Computed values

compound & symmetry & case & theory & remark & result \\
\hline
orthorhombic PbZrO₃ & - & selenium substitutional on oxygen, 4f site with 2 Zr neighbours at an average 2.05 Å, optimal growth limit for this defect, μ_Se = -0.32 eV and μ_O = -1.47 eV relative to the elemental phases & r²SCAN with HSE06 band edges & an unsure finite-size correction; a lower state may be missing; not checked against measurements & formation energy with Fermi level at valence band top (charge +6) -3.67 eV \\
ferroelectric LiTaO3 & R3c & Bi on Li's site, in the growth that favours it most, with chemical potentials relative to the elements of 0 eV for Bi and -2.63 eV for Li & r²SCAN with HSE06 band edges & not checked against measurements & formation energy with Fermi level at valence band top (charge +3) -6.63 eV; formation energy with Fermi level at valence band top (charge +2) -5.05 eV; formation energy with Fermi level in mid gap 0.39 eV \\
YAl₃N₄ & Cm, monoclinic & potassium substitutional on aluminum, ordered alloy, Wyckoff position 2a, neighbors: 4 N, mean distance 1.95 Å, optimal growth conditions for incorporation on this site, element-referenced chemical potentials K: 0 eV, Al: -2.23 eV & r²SCAN with HSE06 band edges & the host itself is unstable; the chemical potentials are unsure; an unsure finite-size correction; not checked against measurements & formation energy with Fermi level at valence band top (charge +4) -0.89 eV; formation energy with Fermi level at valence band top (charge +3) 0.21 eV \\
clausthalite (PbSe) & - & bismuth substitutional on selenium, dopant-favourable growth limit, (Δμ_Bi, Δμ_Se) = (0, -1.33) eV with respect to the elements & r²SCAN+rVV10 with HSE06 band edges + a hydrogenic model with r²SCAN's band mass & not checked against measurements & formation energy with Fermi level at valence band top (charge 0) 1.12 eV \\
luzonite Ga3AlAs4 & P-43m & Cr on Ga's site, an ordered alloy, in the growth that favours it most, with chemical potentials relative to the elements of -0.75 eV for Cr and -0.86 eV for Ga & r²SCAN with HSE06 band edges & not checked against measurements & formation energy with Fermi level at valence band top (charge +1) 1.06 eV; formation energy with Fermi level at valence band top (charge 0) 1.43 eV; formation energy with Fermi level at valence band top (charge -1) 2.33 eV; formation energy with Fermi level at valence band top (charge -2) 3.93 eV; formation energy with Fermi level in mid gap 1.43 eV \\
HfZrO₄ & Cmmm, orthorhombic & lithium substitutional on zirconium, dopant-favourable growth limit, (Δμ_Li, Δμ_Zr) = (-2.77, -9.04) eV with respect to the elements & r²SCAN with HSE06 band edges + a polaron self-interaction correction & the host itself is unstable; the chemical potentials are unsure; not checked against measurements & formation energy with Fermi level at valence band top (charge -2) 7.23 eV \\
InAl₃P₄ & P4̄3m, cubic & cerium substitutional on aluminum, alloy with ordered site occupancies, growth conditions best suited to forming the defect, μ_Ce − μ_Ce(elemental) = -2.81 eV, μ_Al − μ_Al(elemental) = -0.74 eV & r²SCAN with HSE06 band edges & the defect may not keep this charge in a larger cell; not checked against measurements & formation energy with Fermi level at valence band top (charge +2) 2.35 eV; formation energy with Fermi level at valence band top (charge -2) 8.14 eV \\
alpha-As2Te3 & C2/m & K on As's site, on the 4i site with 3 Te neighbours at a mean 2.67 Å, with the pure elements as reservoirs & HSE & a lower state may be missing; not converged with the cell's size; not checked against measurements & formation energy with Fermi level at valence band top (charge 0) -0.69 eV \\